formula  theory  shortest distance to an Ir atom at the transition state of the lowest-barrier hop [Å]  height above the topmost atom of the clean surface at the saddle point of the lowest-barrier hop [Å]  Bader partial charge at the lowest-barrier hop's transition state [e]  absolute Hirshfeld spin moment of the adatom at the saddle point of the easiest hop [μ_B]
single Pt adatom on the Ir(110) surface  GGA-PBEsol  2.47  1.56  -0.18  0.00